{"formula": "rhombohedral InCo3BiS2", "sg": "R-3m", "xc": "revTPSS", "remark": "doubtful: it includes the strain energy of another functional's geometry", "formation enthalpy [eV/atom]": -0.28}
{"formula": "orthorhombic ordered Ta0.2Nb0.8N", "sg": "Amm2", "xc": "DFT (PBEsol)", "formation enthalpy [eV/atom]": -1.38}
{"formula": "Au2AgSb", "sg": "P-6m2", "xc": "WC", "remark": "doubtful: it includes the strain energy of another functional's geometry", "formation enthalpy [eV/atom]": 0.12}
{"formula": "SnGeSe2", "sg": "P4mm", "xc": "rVV10", "formation enthalpy [eV/atom]": -0.18}
{"formula": "Rb3PtO2", "sg": "P42/mnm", "xc": "LAK", "remark": "doubtful: it includes the strain energy of another functional's geometry", "formation enthalpy [eV/atom]": -1.18}
{"formula": "trigonal Ge3ZrSn2O9", "sg": "P-3m1", "xc": "DFT (PBE)", "formation enthalpy [eV/atom]": -1.41}
{"formula": "monoclinic Ta2WCN2", "sg": "Pm", "xc": "DFT-LDA", "remark": "doubtful: it includes the strain energy of another functional's geometry", "formation enthalpy [eV/atom]": -0.89}
{"formula": "tetragonal Ca2TiSnO6", "sg": "P4mm", "xc": "WC", "remark": "doubtful: it includes the strain energy of another functional's geometry", "formation enthalpy [eV/atom]": -2.68}
{"formula": "trigonal In2AlN2Sb", "sg": "P3m1", "xc": "r2SCAN+D3(BJ)", "remark": "doubtful: it includes the strain energy of another functional's geometry", "formation enthalpy [eV/atom]": -0.28}
{"formula": "rhombohedral Ti5CN4", "sg": "R-3m", "xc": "RPBE", "formation enthalpy [eV/atom]": -1.61}
{"formula": "orthorhombic HfSi3O8", "sg": "Fmm2", "xc": "SevenNet-0 (machine-learned potential)", "formation enthalpy [eV/atom]": -2.96}
{"formula": "TiO2(B)", "measured": "TiO2 (phase not stated): formation enthalpy = -939.7 kJ/mol (298.15 K)", "xc": "MACE-MPA-0 (machine-learned potential)", "formation enthalpy [eV/atom]": -3.21}
{"formula": "Eu3Ni4In4", "sg": "I-43m", "xc": "DFT (PBEsol)", "formation enthalpy [eV/atom]": -0.36}
{"formula": "tetragonal ordered Mg0.5Cd0.5Te", "sg": "P-4m2", "xc": "DFT (PBEsol)", "formation enthalpy [eV/atom]": -0.60}
{"formula": "B2 CoGa", "sg": "Pm-3m", "measured": "formation enthalpy = -71 kJ/mol (B2)", "xc": "DFT (PBE)", "formation enthalpy [eV/atom]": -0.25}
{"formula": "orthorhombic Co2IrSi6", "sg": "Immm", "xc": "DFT (PBE)", "formation enthalpy [eV/atom]": -0.47}
{"formula": "monoclinic LuInGa2O6", "sg": "Cm", "xc": "r2SCAN meta-GGA", "remark": "doubtful: it includes the strain energy of another functional's geometry", "formation enthalpy [eV/atom]": -2.33}
{"formula": "tetragonal PbCaTi2O6", "sg": "P4/mmm", "xc": "SCAN", "remark": "doubtful: it includes the strain energy of another functional's geometry", "formation enthalpy [eV/atom]": -3.01}
{"formula": "NiAs-type MoN", "sg": "P6_3/mmc", "measured": "MoN (phase not stated): formation enthalpy = -70 kJ/mol", "xc": "DFT (PBE)", "formation enthalpy [eV/atom]": -0.42}
{"formula": "tetragonal InAgZr2O6", "sg": "I-42m", "xc": "r2SCAN meta-GGA", "formation enthalpy [eV/atom]": -2.55}
{"formula": "Sn6PbSi3", "sg": "Cm", "xc": "r2SCAN meta-GGA", "formation enthalpy [eV/atom]": 0.14}
{"formula": "IrCoSi2", "sg": "P21", "xc": "SevenNet-0 (machine-learned potential)", "formation enthalpy [eV/atom]": -0.60}
{"formula": "tetragonal Sb2Se8I", "sg": "I422", "xc": "PET-MAD-S 1.6 (machine-learned potential)", "formation enthalpy [eV/atom]": 0.07}
{"formula": "orthorhombic Cd2ZnO3", "sg": "Imm2", "xc": "DFT (PBEsol)", "remark": "doubtful: it includes the strain energy of another functional's geometry", "formation enthalpy [eV/atom]": -1.22}